At the HSE06 level, tungsten incorporated on the gallium sublattice in wurtzite gallium(III) nitride (charge +2, spin 1/2, about Cs symmetry, nucleus: Ga with 4 N at 1.92 to 2.01 Å, 3.23 Å from the atom with the most spin) (remark: the isotropic part lacks core polarization) shows a ⁶⁹Ga A-tensor eigenvalue of least magnitude of 125 MHz, a gallium-69 hyperfine parameter along the principal axis of second-strongest coupling of 125 MHz and a largest-magnitude principal value of the ⁶⁹Ga hyperfine tensor of 146 MHz. At the r2SCAN level, Sn substituting for Si at the (131) twin boundary in C54 TiSi2 (2.74 solute atoms nm⁻², cell setting with a shortest and c longest) shows a shortest tin-silicon distance of 2.60 Å, a shortest tin-titanium distance of 2.71 Å, a Bader charge on the tin solute of -0.14 e and an extra boundary-normal displacement of the grains compared with the clean boundary (positive = expansion) of 0.22 Å. According to r²SCAN with HSE06 band edges, interstitial C in HfZrO4 (P-1) (an ordered alloy) (remark: a lower state may be missing) has a lowest value of q among the stable charge states of -2 e. At the r²SCAN+rVV10 level, the reaction Si(SiH3)4(g) → Si(SiH3)3* + SiH3* (dissociative adsorption; the two halves go to facing atoms of two dimer rows) at whichever two nearby dimer atoms give the lowest path (bare Ge and bare Ge) on clean Ge(001)-(2×1) (slab model with a 2.56 nm² lateral cell) (remark: this method missed its lab check on barriers) shows an activation barrier from the adsorbed state of 0.77 eV, a ΔE‡ measured from the infinitely separated reactants of -0.19 eV, a reverse activation energy of 1.85 eV and an overall energy barrier (largest rise from any state to a later one) of 0.77 eV. At the PBEsol ΔSCF on r²SCAN geometries level, the complex formed by zirconium incorporated on the hafnium sublattice and strontium incorporated on the hafnium sublattice in baddeleyite-type hafnium dioxide (charge -2, atom: O with 1 Zr at 1.94 Å, 1 Hf at 2.04 Å and 1 Sr at 2.29 Å, 1.9 Å from the defect) (remark: such values missed their lab check) shows an O 1s core-level shift relative to the same site in the perfect crystal of -0.97 eV and a ΔE_B(O 1s) relative to the perfect-crystal O site average of -1.21 eV. According to optB88-vdW//rev-vdW-DF2, breakdown of CHCCHC* into CCHC* and CH* on an Ir(111) surface carrying a preadsorbed O layer of 5.8 atoms per nm² (slab area 1.03 × 10⁻¹⁴ cm² per cell) (remark: not checked against measurements) has a ΔE_rxn (species adsorbed separately) of 0.09 eV. At the r²SCAN+rVV10 level, the band of the bend of SiH bonded to three Si (the lower in wavenumber of 2 such; one mode per cell) at the reacting site after the step Si2H6(g) → SiH3* + SiH3* (at two bonded surface atoms (bare Si and bare Ge)) on otherwise H-covered Si(110) (1.3 nm² cell) (remark: the product may have lower forms) shows a harm. freq. of 610 cm⁻¹ and a harmonic frequency ω of the deuterated analog (D for H) of 460 cm⁻¹. According to r2SCAN, an N vacancy near the interface of Si3N4 on GaN(1-100) (2.5 Å into the amorphous Si3N4 from interface 2, at a site bonded to 3 Si) (remark: one site in one model; not converged with the cell's size; the same calculation in HSE06 missed its lab check) has an effective correlation energy U for defect charge q = +2 of -0.73 eV.